Computed values

* YSc2Al2N5 (space group C2/m): revTPSS (remark: doubtful: it includes the strain energy of another functional's geometry) YSc4N5–YAl4N5 mixing energy (I4/m endmembers as reference) 72.33 meV per atom